Computed values

With r²SCAN + T-matrix and Boltzmann transport, we obtain for C on N's site in beta-Si3N4 (P63/m) (2c (on the threefold axis) N site, neutral, 1 unpaired electron, 1e20 defects/cm³, averaged over directions) (remark: this method missed its lab check; leaves out scattering by the defect's spin or reorientation; this method makes the pure crystal's conductivity far too high) an added lattice thermal resistivity Δ(1/κL) at 300 K of 0.68 m K/kW.